| Compound | Space group | System | expt. | Method | Remark | Result |
|---|---|---|---|---|---|---|
| LiPb | Fd-3m | - | - | RPBE | - | density of states within about 0.2 eV of the Fermi level 0.411 states/eV per atom |
| rhombohedral Pb3HgSe4 | R3m | same cell size and shape as Cd3HgSe4 | - | DFT (PBEsol) | doubtful | density of states within about 0.2 eV of the Fermi level 0.280 states/eV per atom |
| trigonal WNbS3Se | P3m1 | - | - | r2SCAN+rVV10 | - | density of states within about 0.2 eV of the Fermi level 0.431 states/eV per atom |
| zincblende WC | - | - | WC (P-6m2): Young's modulus = 690 GPa (297 K, approximate); WC (hexagonal, P-6m2): shear modulus = 282 GPa | RPBE | - | density of states within about 0.2 eV of the Fermi level 0.532 states/eV per atom; mean Fermi velocity 4.367 10⁵ m/s; shear modulus (Hill average) 28.64 GPa; Young's modulus (Hill average) 82.92 GPa; elastic constant C11 323.7 GPa; elastic constant C12 234.1 GPa |
| orthorhombic AgCu2Sn | Amm2 | (100) in-plane biaxial strain of +2%, no out-of-plane cell relaxation | - | DFT-LDA | - | density of states within about 0.2 eV of the Fermi level 0.266 states/eV per atom |
| alpha-NiS | P63/mmc | +2.4% biaxial strain in the (0001) plane | - | AM05 | - | density of states within about 0.2 eV of the Fermi level 0.725 states/eV per atom; mean Fermi velocity 3.313 10⁵ m/s |
| tetragonal PbCaRu2O6 | I-42m | - | - | r2SCAN meta-GGA | - | density of states within about 0.2 eV of the Fermi level 0.297 states/eV per atom; spin polarisation near the Fermi level -81.74 %; largest spin moment on one atom 1.410 μB |
| trigonal Hf2TiN3 | P-3m1 | - | - | revTPSS | - | density of states within about 0.2 eV of the Fermi level 0.343 states/eV per atom |
| PbFeO2 | P4/mmm | - | - | DFT (PBEsol) | - | density of states within about 0.2 eV of the Fermi level 0.544 states/eV per atom; mean Fermi velocity 3.168 10⁵ m/s; spin polarisation near the Fermi level -71.80 %; largest spin moment on one atom 2.942 μB |
| hexagonal CaCdGe | P-62m | - | - | LAK | doubtful | density of states within about 0.2 eV of the Fermi level 0.031 states/eV per atom |
| orthorhombic FeNiB | Ima2 | pressurized to 4 GPa | - | DFT (PBEsol) | - | density of states within about 0.2 eV of the Fermi level 0.786 states/eV per atom; spin polarisation near the Fermi level -33.17 %; largest spin moment on one atom 1.783 μB |
| hexagonal TiCoSi | P-62m | - | - | r2SCAN meta-GGA | - | density of states within about 0.2 eV of the Fermi level 0.657 states/eV per atom |
| WMoSi4 | Cmmm | +1.5% biaxial strain in the (100) plane | - | DFT-LDA | - | density of states within about 0.2 eV of the Fermi level 0.091 states/eV per atom; energy relative to the unstrained cell 10.43 meV/atom; mean in-plane stress, positive in tension 8.189 GPa |
| tetragonal PdNiZn2 | P4/mmm | -1.6% [110] uniaxial strain | - | DFT (PBE) | - | density of states within about 0.2 eV of the Fermi level 0.494 states/eV per atom; mean Fermi velocity 5.336 10⁵ m/s; energy relative to the unstrained cell 0.467 meV/atom; uniaxial stress, positive in tension 0.224 GPa |
| Hg2TeS | P4/mmm | at 1 GPa | - | DFT (PBE) | - | density of states within about 0.2 eV of the Fermi level 0.487 states/eV per atom; mean Fermi velocity 6.446 10⁵ m/s |
| hexagonal MoPBr | P-6m2 | pressurized to 1.5 GPa | - | DFT-LDA | - | density of states within about 0.2 eV of the Fermi level 0.809 states/eV per atom |
| rhombohedral MgAg | R-3m | -1.5% (0001) biaxial strain | - | DFT-LDA | - | density of states within about 0.2 eV of the Fermi level 0.319 states/eV per atom; mean Fermi velocity 10.55 10⁵ m/s; energy relative to the unstrained cell 4.089 meV/atom; mean in-plane stress, positive in tension -2.633 GPa |
| tetragonal HfZrNbN3 | I4mm | +1% (001) biaxial strain | - | DFT (PBEsol) | - | density of states within about 0.2 eV of the Fermi level 0.387 states/eV per atom; energy relative to the unstrained cell 4.628 meV/atom; mean in-plane stress, positive in tension 6.909 GPa |
| half-Heusler ErAuSn | F-43m | - | - | WC | - | density of states within about 0.2 eV of the Fermi level 6.124 states/eV per atom; mean Fermi velocity 0.388 10⁵ m/s; spin polarisation near the Fermi level -94.28 %; largest spin moment on one atom 2.530 μB |
| L12 ScAl3 | Pm-3m | - | - | PBEsol+SOC | - | density of states within about 0.2 eV of the Fermi level 0.316 states/eV per atom |
| tetragonal CrVCN | P4/mmm | - | - | LAK | - | density of states within about 0.2 eV of the Fermi level 0.461 states/eV per atom; mean Fermi velocity 4.426 10⁵ m/s; spin polarisation near the Fermi level -8.71 %; largest spin moment on one atom 2.301 μB |
| hexagonal close-packed Ru | - | pressurized to 4 GPa | - | DFT (PBEsol) | - | density of states within about 0.2 eV of the Fermi level 0.778 states/eV per atom |
| monoclinic IrPtS2Te2 | Cm | (001) in-plane biaxial strain of +1.5%, no out-of-plane cell relaxation | - | DFT-LDA | - | density of states within about 0.2 eV of the Fermi level 0.288 states/eV per atom; energy relative to the unstrained cell 5.401 meV/atom; mean in-plane stress, positive in tension 2.757 GPa |
| MoTiS2Te2 | - | 2D slab | - | DFT (PBEsol) | - | density of states within about 0.2 eV of the Fermi level 0.857 states/eV per atom |